Task: estimate the scalar-relativistic r2SCAN result for an isolated system of one neutral bromine atom and one neutral rubidium atom (lowest-energy state found, classical scattering from the repulsive branch, Rb incident on Br at rest, as a function of laboratory energy) (remark: not checked against measurements).
Answer: nuclear stopping cross-section ε_n at an incident energy of 207 eV 510 eV Å², nuclear stopping cross-section ε_n at an incident energy of 621 eV 901 eV Å², nuclear stopping cross-section ε_n at an incident energy of 2070 eV 1550 eV Å² and nuclear stopping cross-section ε_n at an incident energy of 6209 eV 2440 eV Å²

Task: estimate the RPBE//r2SCAN+rVV10 result for the ligand transfer F* + AlCl(CH3)2 → CH3* + AlFCl(CH3), which hands CH3 to a top Zr atom (originally bonded to 6 F; already with 2 CH3 in place of as many F) on ZrF4(100) in the β phase (lateral cell area of 1.54 nm²) (remark: not checked against measurements).
Answer: E_ads before reaction (negative = bound) -0.07 eV, ΔE_rxn (separated reactants → adsorbed products, before desorption) 1.62 eV and ΔE_r between separated reactants and separated products, surface in its lowest-lying structure found 1.31 eV

Task: estimate the transition-state theory on RPBE//r2SCAN+rVV10 result for the reaction PH* → P* + H* (decomposition of an adsorbed fragment; the group's H moves to a surface Ge atom that is bonded to its site) bridging neighbouring atoms of two dimers in one row (Si and Si) on Si0.5Ge0.5(001)-(2×1) at the Si in-plane lattice parameter (ε = −2.0%), otherwise clean (2.36 nm² slab cell) (remark: r2SCAN+rVV10 missed its lab check on barriers; one random arrangement of the alloy; the reference surface relaxed to a lower form).
Answer: log₁₀ of the first-order rate constant for barrier crossing at 400 °C, in s⁻¹ 4.1, log₁₀ of the first-order rate constant for barrier crossing at 600 °C, in s⁻¹ 6.1, log₁₀ of the first-order rate constant for barrier crossing at 800 °C, in s⁻¹ 7.4 and log₁₀ of the first-order rate constant for barrier crossing at 1000 °C, in s⁻¹ 8.3

Task: estimate the r2SCAN + defect scattering theory result for Os on Cu's site in Cu in Fm-3m.
Answer: Δρ_0/c in the dilute limit 11.5 μΩ cm per at.%

Task: estimate the CCSD(T)//PBE0-D3(BJ) result for the gas-phase reaction Ti(GeH3)Cl3 → TiCl3 + GeH3 (remark: not checked against measurements).
Answer: bond dissociation enthalpy at 298 K 169.4 kJ mol⁻¹

Q: What does r2SCAN give for Gd-doped tetragonal (P42/nmc) HfO2 with Gd on 12.5% of cation sites and compensating vacancies on 3.12% of O sites (Hf28Gd4O62 SQS supercell, one configuration, matched to the polar phase's (111) plane at -2% biaxial strain, own lowest-energy orientation) (remark: the same calculation in r2SCAN+rVV10 missed its lab check; the tetragonal cell is distorted, and is tetragonal only on average)?
A: The mean static dielectric constant at fixed strain is 30.9, the static κ normal to the film at fixed strain, fourfold axis about 55° off the film normal is 33.7, the lowest principal low-frequency permittivity at constant strain, electronic plus ionic is 26.0, the intermediate principal static κ at fixed strain is 29.8 and the greatest principal value of the static relative permittivity tensor at zero strain change is 36.8.

Q: What does r2SCAN + SOC give for Rh7B3 in P6_3mc, hexagonal (DFT-r2SCAN optimised crystal structure)?
A: The average carrier speed at the Fermi level is 1.62 ×10⁵ m/s.

Task: estimate the harmonic transition-state theory on optB88-vdW//rev-vdW-DF2 result for the reaction Al(CH3CH(CH3)O)(C2H5)2* → Al(CH3CH(CH3)O)(C2H5)* + C2H5* on Al-terminated γ-TiAl(110) (remark: the same calculation in rev-vdW-DF2 missed its lab check on barriers).
Answer: log10 of the forward rate constant in s⁻¹ at 200 °C 12.3, log10 of the forward rate constant in s⁻¹ at 300 °C 12.4, log10 of the forward rate constant in s⁻¹ at 400 °C 12.4, log₁₀(k_−1/s⁻¹), reverse step, per site with θ = 1 for each reacting adsorbate, T = 300 °C 10.8 and log10 of the fraction of gas-phase collisions with the surface that lead to reaction at 300 °C 0.0

Q: What does HSE06 on r2SCAN geometries give for an O atom (bonded to 2 Ga and 1 Zn; 3.38 Å from the defect) at interstitial H (charge +1; as a hydroxyl; nearest metals Ga at 2.4 Å, Ga at 2.5 Å, Ga at 2.5 Å, Zn at 2.6 Å and Zn at 2.7 Å) in non-crystalline Ga-Zn oxide of metal composition Ga:Zn = 1:1 (remark: such values missed their lab check; a learned potential made the glass)?
A: The electric quadrupole coupling constant C_Q of the O-17 nucleus is -5.26 MHz.

Q: What does r2SCAN+rVV10 give for the etch step H2O2(g) → H2O (near the surface, with no covalent bond to it) + O (on its neighbour Si and the site's own Si), with the surface's Si-Si (the named bond) parted (the first reaction of H2O2 near the Si-Si back bond of (*Si)2(*SiH)SiF) on mono-H-terminated Si(100)-(2×1) (one H bonded to each dimer atom) (lateral cell area of 1.18 nm²)?
A: The zero-point energy contribution to the activation energy from the adsorbed state is -0.05 eV, the ΔZPE of the transition state relative to the separated reactants is 0.00 eV, the zero-point energy change upon adsorption prior to reaction is 0.05 eV and the zero-point energy correction to the reaction energy, from separated reactants to product is 0.03 eV.

Q: What does r2SCAN+rVV10 give for initially unpassivated, dimerized germanium (100) in the buckled p(2×2) structure, after adsorbing 7.8 fluorine atoms per nm² (lateral cell area of 1.28 nm²) (remark: a rebuilt layer, which a real surface needn't reach)?
A: The mean Bader charge of added F bonded to 1 Ge is -0.69 e and the d(F-Ge), mean for added F bonded to 1 Ge is 1.725 Å.

Q: What does HSE06+rVV10 on r2SCAN+rVV10 geometries give for one Bi atom on free-standing pristine monolayer h-BN (where it lands, in a periodic sheet of 72 atoms)?
A: The energy of the highest occupied state referenced to the atom-side vacuum level is -5.59 eV and the E_LUMO vs. vacuum level on the side with the atom is -2.87 eV.

Task: estimate the r2SCAN+rVV10 result for a Ga dangling bond (backed by two As and one O) near the interface of Al2O3 on cation-terminated In0.5Ga0.5As(001) (0.5 Å into the In0.5Ga0.5As from interface 2, the lower cation-terminated (001) face of In0.5Ga0.5As against Al2O3, total charge 0, reaction: Ga-H + H′2 → Ga-H′ + HH′) (remark: one path at one site in one model; the reactants have a lower arrangement; not checked against measurements).
Answer: barrier for the forward reaction 0.24 eV and reaction energy -0.48 eV

Task: estimate the r2SCAN-D4/SMD//B3LYP-D4 result for the aqueous-phase H2O2 oxidation of the SiH(SiH3)F-SiH3 cluster model of Si at its Si-Si bond (multistep oxidation in 1 M etchant with 3 extra explicit solvent waters) (remark: this method missed its lab check; the change with temperature is unreliable).
Answer: log10 of the reaction rate per bond in 1/s from the Eyring equation at 80 °C with 1 M etchant 5.8

Task: estimate the r2SCAN result for an In atom (bonded to 4 O and 1 H; to 5 O without the defect; 2.25 Å from the defect) at an O vacancy holding one H (charge +1; as H on metal; the missing O was bonded to 3 In; nearest metals In at 2.1 Å, In at 2.3 Å, In at 2.4 Å, In at 2.9 Å and Zn at 3.2 Å) in amorphous multicomponent oxide with In, Ga and Zn cations in a mole ratio of 10:1:1 (remark: not checked against measurements; a learned potential made the glass; without the cell's charged background, about 0.2 eV higher per unit of positive charge; with the core hole its sign may differ).
Answer: initial-state indium 1s core-electron binding energy minus its mean value in the film without defects 0.42 eV and initial-state In 1s core-level binding energy shift relative to the same atom in the defect-free structure 0.28 eV

Q: What does transition-state theory on r2SCAN+rVV10 give for the reaction O-H* + MoO2Cl2 → O-MoO2Cl* + HCl at a full inhibitor layer of phenol (bound by phenol + OH* → C6H5O* + H2O; 3.6 per nm²), less one molecule per cell, on amorphous Al2O3 film surface with an areal OH density of 7.2/nm² (10 Pa gas pressure, 1.11 nm² cell) (remark: not checked against measurements; one patch of a glass that a learned potential made; the slab has a lower form; with estimated vibrations)?
A: The log10 k_des (k_des in s⁻¹) for the gaseous product at 400 °C is 12.6 and the log10 of the reactive sticking probability at 400 °C is -4.5.